[PBEsol] HfZrMn4 in F-43m, -1% uniaxial strain along [110]: softest optical mode frequency at q = 0 (negative if unstable) = 131.6 cm-1
[r²SCAN] BaFeRhP2 in I-4m2, +1% uniaxial deformation along [001], cell otherwise fixed: mean distance to the closest neighbouring atom = 2.494 Å, min. Ba–1NN distance = 3.390 Å, maximum first-shell Ba–neighbour separation r_max = 4.362 Å
[PBEsol] Cu2CdSiSeTe3 in Cm, uniaxial strain ∥ [100]: -2%: strain energy = 2.100 meV atom⁻¹, uniaxial tensile stress (negative in compression) = -1.301 GPa
[WC] Cr3Si-type V3Pt, uniaxial strain ∥ [110]: +1.5%: average DOS within approximately ±0.2 eV of the Fermi level = 1.457 states/eV per atom
[PBEsol] MgNi2Sb in Immm: computed electronic band gap = 0.00 eV
[PBEsol+SOC] BaSrAg2P2 in P-3m1, -3.6% equibiaxial strain in (0001) (remark: without LO-TO splitting): maximum zone-center phonon frequency (no LO-TO splitting) = 292 cm-1
[PBEsol] InAl3N4 in Amm2, uniaxial strain ∥ [100]: -1.6%: strain energy = 2.489 meV atom⁻¹, uniaxial tensile stress (negative in compression) = -4.269 GPa
[r²SCAN] MgPbSe2 in P-3m1: ΔHf = -0.99 eV/atom
[HISS] TaZnGaGe in I-4m2: C13 = 65.82 GPa, C33 = 267.9 GPa, C44 = 78.69 GPa, VRH Poisson's ratio = 0.250, longitudinal wave velocity of the polycrystalline aggregate = 5.061 km s⁻¹, polycrystalline transverse sound velocity = 2.923 km s⁻¹
[vdW-DF2] SnBi4S7 in P-3m1, uniaxial strain ∥ [11-20]: +1.2%: volume = 29.0 A^3/atom
[PBEsol+DMFT] VPd in Pmma: largest long-lived d-shell local moment in the paramagnetic state = 0.799 μ_B, largest unscreened (instantaneous) d-shell local moment = 2.121 μ_B, mass enhancement m*/m = 1.726
[LDA] Sc4In2N in I4/mmm (remark: doubtful: it includes the strain energy of another functional's geometry): ΔHf = -0.95 eV/atom
[optB86b-vdW] TaPd2 in I4/mmm: computed electronic band gap = 0.00 eV
[B3LYP] Al4NP2As in Pmm2: computed electronic band gap = 2.15 eV
[HSE06] BaIr2As2 in I4/mmm: volume = 21.2 A^3/atom
[HSE06] Lu2ZrIn in P4/mmm: softest optical mode frequency at q = 0 (negative if unstable) = 82.04 cm-1